[PBEsol+DMFT at 600 K] Mg₅Mn₃O₈ (R3̄m), double counting: following, bands: pbesol, kelvin: 600: magnetic ions' share of the states at the poorer edge of the gap by DMFT, taken as 0 if there is no gap or a wide band sets it = 0.00 %
[r²SCAN+U+rVV10] Mn(O₂)(SO₄)·7H₂O (P1̄): volume = 8.6 Å³/atom
[r²SCAN+rVV10] GeS2 (Ibam), no spin: density = 2.94 g/cm³, cohesive energy = 3.77 eV/atom; vs expt.: GeS2 (phase not stated): density = 3.01 g/cm³, cohesive energy = 3.63 eV per atom (heats of formation)
[r²SCAN] Co₂VSi (Fm3̄m): formation energy = -0.47 eV/atom
[r²SCAN] Y₃MgSn₂ (Pmc2₁) (remark: the magnetic order is undecided): net magnetic moment = 0.22 μB/atom
[r²SCAN] (101̄)-oriented CoPd₅Si₂ surface (P2₁/m): work function = 4.52 eV
[r²SCAN] TiCr₂In (P4₂/mmc): calculated band gap = 0.00 eV
[r²SCAN] BaGdO (P4/nmm) (remark: the magnetic order is undecided): largest atomic moment = 6.89 μB, magnetisation = 0.00 T, size of the spin polarisation at Fermi level = 0.00 %, lead of parallel spins over the best other order = -14 meV per magnetic atom
[r²SCAN] FePdPt (Cmmm): self-consistent anisotropy field in r2SCAN = 7.2 T, self-consistent magnetic hardness κ in r2SCAN = 1.82, self-consistent bound on the energy product in r2SCAN = 236 kJ/m³, magnetisation μ0M in r2SCAN = 1.09 T
[r²SCAN] Bi₂O₃(SeO₄) (P2₁): volume = 14.6 Å³/atom
[r²SCAN+rVV10] ScAlNb₂Te₆ (Pmn2₁): net magnetic moment = 0.00 μB/atom
[LAK] Cs₂RbK₆P₃ (Pmmn): calculated band gap = 1.81 eV
[HSE06 fit to orders] CuFeO₂ (cuprous ferrite) (I2₁3), transition: Curie: Curie-Weiss temperature by the fit to orders in HSE06 = -947 K
[r²SCAN] LaAlO₃ (lanthanum aluminum oxide) (P6₃/mmc): net magnetic moment = 0.00 μB/atom
[r²SCAN] W3Ni3BP2 (P-62m): formation energy = -0.24 eV/atom
[GGA-PBEsol] (001)-oriented CoZn₂Sn surface (P4₂/mnm), spin polarisation off: surface energy = 1.18 J/m2
[G0W0 from r²SCAN] C₁₄H₆N₆Se (P1): calculated excess of the least direct gap over the band gap by G0W0, before the exciton = 0.11 eV
[r²SCAN+rVV10] NiCoTe₃ (R3̄m): largest atomic moment = 1.73 μB, magnetisation = 0.00 T, size of the spin polarisation at Fermi level = 0.00 %, lead of parallel spins over the best other order = -33 meV per magnetic atom
[r²SCAN] Sr₂YF₇ (P1̄): density = 4.58 g/cm³, energy above competing phases = 20 meV/atom, cohesive energy = 5.72 eV/atom
[r²SCAN] rhombohedral dichromium trisulfide: formation energy = -1.06 eV/atom; vs expt.: Cr2S3 (phase not stated): formation enthalpy = -432.3 kJ/mol, or -0.8961 eV/atom (298.15 K)
[r²SCAN] NbWTe4 (P-1): volume = 27.1 Å³/atom
[HSE06, with r²SCAN's spin-orbit correction] Zn₈Se₇S (C2): calculated band gap in the cell = 2.32 eV
[PBEsol+DMFT at 600 K with a fixed double counting, paramagnetic] TiCoPd₂ (P4mm), double counting: fixed, bands: pbesol, kelvin: 600: paramagnet's gap by DMFT = 0.0 eV, mass enhancement by DMFT = 1.86, electronic heat capacity coefficient γ by DMFT, per formula unit = 22.9 mJ/(mol K²), paramagnet's largest lasting local moment along one axis by DMFT = 0.93 μB, largest instantaneous local moment along one axis by DMFT = 1.62 μB
[r²SCAN] CaIr₅Si₃ (Cmcm): density = 12.23 g/cm³, energy above competing phases = 192 meV/atom, cohesive energy = 6.38 eV/atom, states at Fermi level = 0.49 per eV per atom